First-principles data

## low quartz (SiO₂), Mg dopant on a Si site neighboring a Ga dopant on a Si site (Mg_Si–Ga_Si), charge 0, spin 1/2, about C1 symmetry, nucleus: O with 1 O at 1.33 Å and 1 Mg at 2.13 Å, part of the defect and with the most spin
DD-PBE0 on HSE06 geometries results
¹⁷O Fermi contact term: -71.1 MHz
uniaxial hyperfine constant b of the oxygen-17 nucleus (A∥ = a + 2b): -120 MHz
e²qQ/h for ¹⁷O: 18.5 MHz
net spin within the atom's Voronoi cell: 0.701 electrons

## amorphous In-Ga-Zn oxide (In:Ga:Zn = 4:2:3), O atom (neighbours Ga at 1.90 Å (which has 4 O), Zn at 2.06 Å (4 O), In at 2.10 Å (4 O), In at 2.29 Å (5 O); 2.2 Å from the defect) at an O vacancy (charge +2; the missing O was bonded to 2 In, 1 Ga and 1 Zn; nearest metals In at 2.1 Å, Zn at 2.3 Å, Ga at 2.5 Å, In at 2.7 Å and In at 3.4 Å), 1 eV broadening, energy scale calibrated to ZnO's measured peak
r2SCAN with half a core hole results
remark: not checked against measurements; a learned potential made the glass
oxygen K-edge photoabsorption cross section at peak 1 of 4: 0.98 Mb
X-ray absorption cross-section σ at the 2nd of 4 O K-edge peaks: 0.97 Mb
absolute height of the 3rd of 4 oxygen K-edge absorption peaks: 0.92 Mb
absolute height of the 4th of 4 oxygen K-edge XAS peaks: 0.59 Mb

## heavily doped InGaZnO₄ (R3m) in which 1.4×10²¹ boron atoms per cm³ replace 11.1% of the zinc atoms, layered Ga/Zn ordering, periodically repeated neutral impurities of Cs symmetry, r2SCAN lattice of the pure host crystal, spin-orbit coupling not included
HSE06 on r2SCAN geometries results
remark: not checked against measurements; another form is close in energy, and other methods may prefer it
cell volume times rms matrix element of the dopant potential between conduction states separated by 0.73 Å⁻¹ and lying 1.51 eV from the band edge: 16 eV Å³

## aqueous cleavage of the Si-N bond of Si(OPO(OH)2)(OH)2-NHSiH3 (a cluster model of nitride in phosphoric acid) by H2F3⁻, with 3 extra explicit water molecules and 1 M etchant, via an associative route
ωB97M-V/C-PCM//B3LYP-D4 results
remark: this method missed its lab check; ωB97M-V's Si-N barriers are far below those from measured etch rates
overall free-energy barrier ΔG‡ (25 °C, largest climb from the reactants or any earlier minimum): 17.5 kJ mol⁻¹
base-10 logarithm of the per-bond Eyring rate in s⁻¹ at 25 °C and an etchant concentration of 1 mol L⁻¹: 9.7